Simulation summary

According to PET-OMat-S (machine-learned potential), a neutral Al vacancy in CuPt-ordered InAlP2 (R3m) (28-atom cell, from the pure elements) has a formation energy of 3.27 eV.

According to SevenNet-l3i5 (machine-learned potential), the O$_{2}$Ti-II(001) surface (7.3 Å film) has a surface energy of 1.06 J/m2. When O2Ti (rutile, P42/mnm) is measured, the mean surface energy is 2.2 J/m² (calorimetry).

At the DFT-PBEsol level, the Al$_{2}$Co(001) surface (No. 139) (16.6 Å film) shows a density of states within about 0.2 eV of the Fermi level of 0.708 states/eV per atom.

According to DFT-PBEsol, the AlGa$_{2}$InP$_{4}$(010) surface (No. 8) (5.9 Å film) has an electron affinity of 4.54 eV.

At the DFT (LDA) level, tantalum at the zirconium position (TaZr) in rock salt CZr (No. 225) (1 in 16) shows a density of states within about 0.4 eV of the Fermi level of 0.173 states/eV per atom.

At the DFT (r2SCAN) level, a (001) film of As$_{2}$Pd (about 9 Å thick) shows a density of states within about 0.2 eV of the Fermi level of 0.408 states/eV per atom.

At the DFT (LDA) level, a sheet of 3R-MoS2 (R3m) (4 layers) shows a theoretical smallest direct gap of 1.590 eV.

According to DFT (r2SCAN), manganese at the copper position (MnCu) in Co$_{3}$Cu$_{3}$NbTa (No. 187) (16.7% Mn) has a density of states within about 0.4 eV of the Fermi level of 0.618 states/eV per atom.

According to DFT-PBE, the fluorite-type Al$_{2}$Cu(110) surface (No. 225) (10.2 Å film) (remark: doubtful) has a density of states within about 0.2 eV of the Fermi level of 0.323 states/eV per atom.

At the DFT-PBE level, a (100) film of AsFeNa (about 8 Å thick (on the ordered crystal's own axes)) shows a density of states within about 0.2 eV of the Fermi level of 0.515 states/eV per atom, a spin polarisation near the Fermi level of -31.55 % and a largest spin moment on one atom of 2.016 μB.

At the DFT-PBEsol level, the (11-20) surface of CdHgSTe (R3m) (6.6 Å film) shows a mean distance to the nearest neighbour of 2.558 Å, a distance between the film's outermost nuclei of 5.003 Å and a shortest distance between two atoms of 2.452 Å.

According to DFT-PBE, a neutral hydrogen interstitial defect (H$_{i}$) in w-AlN (48-atom cell) has a net spin moment of the cell of 1 μB and a largest spin moment on one atom of 0.483 μB.